DFT results

We ran SevenNet-l3i5 (machine-learned potential) on the PdIrGe (100) surface (space group P4/nmm, #129) (thickness t = 9.6 Å) and found that its specific surface energy is 1.26 J/m².
When the Pd (110) surface (thickness t = 9.7 Å) is calculated with revPBE (remark: doubtful: it includes the strain energy of another functional's geometry), the specific surface energy is 1.43 J/m². In experiments on Pd (fcc, Fm-3m), the mean surface energy is 2.1 J/m².
When the orthorhombic Ni2Si (001) surface (thickness t = 3.5 Å) is calculated with PET-OMat-S (machine-learned potential), the specific surface energy is 2.02 J/m².
We ran MACE-MPA-0 (machine-learned potential) on the Pt4CrV (100) surface (space group C2/m, #12) (thickness t = 12.6 Å) (remark: not the ground state) and found that its specific surface energy is 2.04 J/m².